Simulation summary

Formula  System  Method  Remark  Result
scandium substituting for hafnium near the interface of amorphous HfO2 on amorphous SiO2  at a depth of 0.0 Å in amorphous HfO2 from interface 2, 7-fold coordinated by O  HISS  one site in one model; involves a charge at which the stack's own anions bond to each other; the same calculation in HSE06 missed its lab check  (+1/-1) charge transition level above the VBM of amorphous HfO2 1.16 eV
an O vacancy near the interface of amorphous HfO2 on amorphous Al2O3  0.1 Å into the amorphous Al2O3 from interface 1, at a site bonded to 1 Al + 2 Hf  r²SCAN  one site in one model; one charge is only metastable; the glass itself may hold the carrier; the defect moves or rebonds away from this site; a nearby site is lower; a lower state of another sort isn't counted; a lower structure may be missing; the same calculation in HSE06 missed its lab check  (+2/+1) charge transition level above the VBM of amorphous HfO2 5.03 eV